Simulation summary

With rev-vdW-DF2, we obtain for Ti(NH2)Cp adsorbed on N/Ti-terminated TiN(100) (remark: this method missed its lab check) a ΔE_f [Ti(s), CH4(g), NH3(g), H2(g) reference] of 3.18 eV. Calculations on the 96 O atoms in low-density a-InGaZnO4 (ρ = 4.75 g/cm³) (sample 8, generated by quenching, no defect introduced) with DFT-r2SCAN (remark: not checked against measurements; a learned potential made the glass) yield an initial-state σ(ΔE_B) of O 1s across atoms of 0.35 eV, a minimum initial-state O 1s binding energy shift relative to the mean of -0.94 eV and a highest O 1s binding energy shift from the atoms' average in the initial-state approximation of 0.72 eV. With vdW-DF2, we obtain for SiMe3(NHSiMe3) adsorbed on bare β-Mo2N(001) (coverage 0.69 per nm², reacted: split into Si2C5H16N (on Mo) and CH3 (on Mo), 1 Si-C bond opened) (remark: the same calculation in r2SCAN+rVV10 missed its lab check; the surface is metastable, as it has a lower form; other products may be lower) an energy change on reactive adsorption of the gas-phase molecule (negative if exothermic) of -0.49 eV. With HSE06 on r2SCAN geometries, we obtain for an O atom (bonded to 1 In and 2 Ga; 3.55 Å from the defect) at interstitial H (charge -1; as H on metal; nearest metals In at 1.8 Å, Ga at 1.8 Å, Zn at 2.8 Å, Ga at 3.0 Å and In at 3.1 Å) in amorphous In-Ga-Zn oxide (In:Ga:Zn = 2:3:1) (remark: such values missed their lab check; a learned potential made the glass; usually not the lowest form at this charge) a ¹⁷O QCC (C_Q) of 5.27 MHz. Calculations on an unsupported 5-cation-layer Hf0.5Zr0.5O2 (100) slab cleaved from the antipolar Pbca phase (indexed with a = 10.0 Å, b = 5.2 Å, c = 5.1 Å, alternating Hf/Zr layers, no adsorbates) with r2SCAN on r2SCAN+rVV10 geometries (remark: not checked against measurements) yield a γ_surf (mean of both faces) of 2.06 J/m^2, a relative energy with the bulk monoclinic (P21/c) phase set to zero of 723.3 meV per cation, a parent bulk phase energy with the monoclinic (P21/c) bulk set to zero of 40.9 meV per cation and an abs(E_vac(top face) − E_vac(bottom face)) of 0.30 eV. With transition-state theory on rev-vdW-DF2//r2SCAN+rVV10, we obtain for the reaction HfCp(NMe2)3 → C11H22HfN3* + H* (by C-H scission; HfCp(NMe2)3 = (cyclopentadienyl)tris(dimethylamido)hafnium) at a full inhibitor layer of 3-hexyne (bound by hexyne → C6H9* + ½ H2; 3.4 per nm²) on clean (110) facet of W (supercell area 1.48 nm², p_gas = 10 Pa) (remark: not checked against measurements; a product has no bond to the surface, and might desorb; with estimated vibrations) a decadic logarithm of the reverse reaction rate constant, k in s⁻¹, at 250 °C of -2.6. With r2SCAN+rVV10, we obtain for a free-standing (010) film of 6 cation layers cut from polar orthorhombic (Pca21) ZrO2 (polar axis c, with 2 × (O replaced by 2 F) on each face per 27 Å² cell) (remark: not checked against measurements; it may have no barrier to the lower form; only metastable) a mean bond length of F bound to 1 cation (at the face with the higher vacuum level) of 1.88 Å, a mean Bader charge of F bound to 1 cation (at the face with the higher vacuum level) of -0.65 e, an avg. F bond length (F CN = 2, higher-E_vac side) of 2.14 Å, an avg. F Bader charge (bound to 2 cations, higher-E_vac face) of -0.75 e, an avg. O bond length (O CN = 4, higher-E_vac side) of 2.18 Å and an avg. O Bader charge (bound to 4 cations, higher-E_vac face) of -1.35 e. With rev-vdW-DF2//r2SCAN+rVV10, we obtain for the reaction Hf(CH3)* + 3 F* → Hf vacancy + HfF3(CH3)(g) at a top Hf atom (originally bonded to 6 F) on a-HfF4 (1.39 nm² supercell) (remark: not checked against measurements; one site of one small amorphous model) an E_des of the etch product of 2.13 eV. With r2SCAN-D4//ωB97X-D3(BJ), we obtain for gaseous TiCl3(OtBu) (name: (tert-butoxo)trichlorotitanium) (remark: not checked against measurements) a vertical ionisation energy (VIE) of 10.12 eV, a vertical electron affinity (VEA) of 1.02 eV, an adiabatic electron affinity EA_ad of 1.74 eV and a VDE of the anion of 2.21 eV. With r2SCAN with HSE06 band edges, we obtain for Al_i in C (Fd-3m, cubic) (growth conditions chosen to minimise the dopant's formation energy, Al chemical potential -0.47 eV referenced to the element) (remark: a lower state may be missing; not converged with the cell's size; not checked against measurements) a formation energy at the VBM for charge state -1 of 20.72 eV, a formation energy at the VBM for charge state -2 of 25.29 eV and a defect formation energy with E_F halfway between the VBM and CBM of 18.07 eV. With HSE06 on r2SCAN geometries, we obtain for an O atom (bonded to 1 In, 2 Ga and 1 Zn at 1.93 to 2.16 Å) in amorphous oxide with a metal composition of In:Ga:Zn = 2:2:1 (sample 3, generated by quenching, no defect introduced) (remark: such values missed their lab check; a learned potential made the glass) a ¹⁷O QCC (C_Q) of 3.74 MHz. With binary-encounter-Bethe (BEB) theory on Hartree-Fock orbitals with an ωB97M-V threshold, we obtain for gaseous GaCl2(OtBu) (name: (tert-butoxo)dichlorogallium) (remark: not checked against measurements) an electron-impact total ionization cross section (TICS) at 12 eV of 0.318 Å², an electron-impact total ionization cross section (TICS) at 15 eV of 1.80 Å², an electron-impact total ionization cross section (TICS) at 20 eV of 6.24 Å², an electron-impact total ionization cross section (TICS) at 30 eV of 12.8 Å², an electron-impact total ionization cross section (TICS) at 50 eV of 18.6 Å² and an electron-impact total ionization cross section (TICS) at 70 eV of 20.0 Å².